Simulation summary

We ran r²SCAN on Cu5Pt5Y2 in Pmmm and found that its reflectivity for light of wavelength 450 nm is 63 %, its reflectivity for light of wavelength 550 nm is 63 %, its reflectivity for light of wavelength 633 nm is 62 % and its reflectivity for light of wavelength 650 nm is 62 %.